Simulation summary

## YFe2Ga2C (space group P4/mmm), neutral carbon on the gallium site, calculated in a cell of 24 atoms
DFT (PBEsol) results
remark: doubtful: the cell isn't fully relaxed
density of states within about 0.4 eV of the Fermi level: 0.681 states/eV per atom
spin polarisation near the Fermi level: 13.38 %
net spin moment of the cell: 2.156 μB
largest spin moment on one atom: 0.575 μB

## Rh5Ge7 (space group I4mm), neutral rhodium monovacancy (5-fold site), calculated in a cell of 36 atoms
hybrid DFT (HSE06) results
remark: doubtful: the average over energy may be far from the value at the Fermi level itself, and can even change the other way
density of states within about 0.4 eV of the Fermi level: 0.339 states/eV per atom

## TaTiPtAl3 (space group P63mc)
PET-OMat-S (machine-learned potential) results
volume: 15.7 Å³/atom

## Sr5CaO6 (space group C2/m)
TASK results
calculated band gap: 4.93 eV

## Hf6CN (space group P-31c), chlorine replacing carbon, 25% Cl doping
r2SCAN+rVV10 results
density of states within about 0.4 eV of the Fermi level: 0.557 states/eV per atom

## Ti3InN (space group R-3m), boron replacing nitrogen, 1/7 substitution
hybrid DFT (HSE06) results
calculated gap between filled and empty levels: 0.000 eV

## TaNbMo2 (space group P4/mmm)
rMS-RPBEl results
remark: doubtful: it includes the strain energy of another functional's geometry
energy of formation: -0.16 eV/atom

## Mo3Al2C (space group P4132), oxygen replacing carbon, 1/4 substitution
HISS results
density of states within about 0.4 eV of the Fermi level: 0.482 states/eV per atom

## Zr2VTe6, neutral tellurium monovacancy (next to 2 V and 1 Zr) in a sheet, calculated in a cell of 27 atoms
DFT (r2SCAN) results
density of states within about 0.4 eV of the Fermi level: 0.345 states/eV per atom
spin polarisation near the Fermi level: 54.26 %
largest spin moment on one atom: 2.100 μB

## MgNbPd6 (space group P4/mmm)
r2SCAN+SOC results
density of states within about 0.4 eV of the Fermi level: 0.487 states/eV per atom

## Hf8NiGe3 (space group P422)
DFT (PBEsol) results
volume: 18.4 Å³/atom

## B2 RhAl (space group Pm-3m), Li substituting for Al, 1 in 16
DFT (r2SCAN) results
substitution energy: 0.59 eV

## WRu12 (space group Im-3), gold replacing ruthenium, 1/24 substitution
MACE-MPA-0 (machine-learned potential) results
substitution energy: 0.66 eV

## Cd2Hg4Se3S3 (space group P1)
DFT (r2SCAN) results
energy of mixing from CdHg2Se3 and CdHg2S3 in the Cc structure: 6.824 meV/atom

## (10-10) Y3PtIn5 surface (space group P-62m), 6.4 Å thick
DFT (LDA) results
remark: doubtful
density of states within about 0.2 eV of the Fermi level: 0.957 states/eV per atom

## 6R-TaSe2, cobalt replacing tantalum (site 2 of 2), 1/8 substitution
r2SCAN+rVV10 results
density of states within about 0.4 eV of the Fermi level: 0.359 states/eV per atom

## InGa3BP5 (space group R3m)
DFT (PBEsol) results
remark: without LO-TO splitting
top optical phonon: 717 cm-1

## SnGe5SeTe5 (space group Pm), copper replacing tin, 1/4 substitution
SevenNet-l3i5 (machine-learned potential) results
substitution energy: 0.62 eV

## InAlPSb (space group R3m), neutral indium on the aluminum site (next to 3 P and 1 Sb), calculated in a cell of 32 atoms
r2SCANh results
calculated widest gap near the Fermi level: 0.367 eV
calculated gap between filled and empty levels: 0.367 eV

## ZnPt17Si9 (space group Cm)
hybrid DFT (HSE06) results
density of states within about 0.4 eV of the Fermi level: 0.097 states/eV per atom

## Pb3SnSe3Te (space group P4mm)
SOGGA results
remark: doubtful: it includes the strain energy of another functional's geometry
energy of formation: -0.43 eV/atom

## HgZn5Se2Te4 (space group P3)
r2SCAN+D4 results
calculated widest gap near the Fermi level: 0.966 eV
calculated gap between filled and empty levels: 0.966 eV

## CaZn2AlSi (space group I-4m2)
r2SCAN+rVV10 results
volume: 17.9 Å³/atom

## SrAuP (space group Pmmm)
DFT (PBEsol) results
density of states within about 0.4 eV of the Fermi level: 0.244 states/eV per atom
shear modulus (Hill average): 39.29 GPa
Young's modulus (Hill average): 99.78 GPa
Poisson's ratio (Hill average): 0.270

## Ca2Rh3P (space group R-3m), neutral calcium monovacancy, calculated in a cell of 24 atoms
DFT (r2SCAN) results
density of states within about 0.4 eV of the Fermi level: 0.480 states/eV per atom

## MnAu4Al2 (space group I4/mmm), neutral Mn vacancy, 28-atom cell
DFT (PBEsol) results
mean outward shift of the defect site's first shell of neighbours: -0.038 Å
largest shift of a host atom: 0.057 Å

## (100) KCd2F5 surface (space group Immm), 5.2 Å thick
DFT (r2SCAN) results
electron affinity: 3.53 eV

## LaPd4Al (space group Cmmm), neutral interstitial lanthanum, 36-atom simulation cell, with respect to the elemental phases
hybrid DFT (HSE06) results
remark: doubtful: it includes the strain energy of another functional's geometry
defect formation energy: 2.07 eV

## Ca5ZnO6 (space group C2/m), sodium replacing calcium (site 3 of 3), 1/20 substitution
r2SCAN+D4 results
net spin moment of the cell: 1 μB
largest spin moment on one atom: 0.078 μB

## Zr5TiN6 (space group P-3m1), neutral titanium on the zirconium site (site 1 of 3), 36-atom simulation cell, with respect to the elemental phases
DFT (r2SCAN) results
defect formation energy: 0.29 eV

## Mg2Si (space group Fm-3m), niobium replacing magnesium, 3.85% Nb doping
mTASK results
largest spin moment on one atom: 1.638 μB

## TaGe2 (space group P3212), Sb substituting for Ge, 1 in 18
OFR2 results
density of states within about 0.4 eV of the Fermi level: 0.318 states/eV per atom